DFT results

LAK on r2SCAN geometries run on amorphous In-Ga oxide (In:Ga = 2:1), H atom (of a hydroxyl; nearest O at 1.009 and 1.62 Å; its O has Ga at 1.98 Å (which has 3 O), In at 2.28 Å (5 O), In at 2.30 Å (6 O)) at interstitial H (charge -1; as a hydroxyl; nearest metals Ga at 2.4 Å, In at 2.7 Å, In at 2.8 Å, In at 2.8 Å and In at 3.2 Å) (remark: such values missed their lab check, which had only other elements; a learned potential made the glass; it may ionize in a larger cell; metals trap two of the electrons, and in HSE06 such forms are almost never as stable as charge +1) finished: electric quadrupole coupling constant C_Q of the ²H nucleus = 0.173 MHz, EFG asymmetry parameter η = 0.08
LAK on r2SCAN geometries run on amorphous InGaZnO4 (cooled at 3 K/ps), H atom (of a hydroxyl; nearest O at 0.980 and 1.93 Å; its O has In at 2.11 Å (which has 6 O), In at 2.14 Å (6 O)) at interstitial H (charge +1; as a hydroxyl; nearest metals In at 2.6 Å, Zn at 2.6 Å, In at 2.6 Å, Ga at 2.7 Å and Zn at 2.9 Å) (remark: such values missed their lab check, which had only other elements; a learned potential made the glass; includes a lasting rearrangement of the glass) finished: electric quadrupole coupling constant C_Q of the ²H nucleus = 0.247 MHz, EFG asymmetry parameter η = 0.11